Compound  Symmetry  Theory  ρ [g cm⁻³]  Energy above the lowest-energy combination of other phases [meV atom⁻¹]  Cohesive energy [eV per atom]  DOS at the Fermi level [per eV per atom]
orthorhombic Pd2AgGa  Cmcm  DFT-r2SCAN  10.67  47  3.91  0.28